First-principles data

Q: What does DFT-PBE give for AgKLi2F4 [I-4]?
A: The energy of formation is -2.37 eV/atom.

Task: estimate the r2SCAN+rVV10 result for substitutional cesium on the barium site in RuZrBa2O6 [P4/mmm] (1 out of 8) (remark: doubtful: it includes the strain energy of another functional's geometry).
Answer: substitution energy 3.87 eV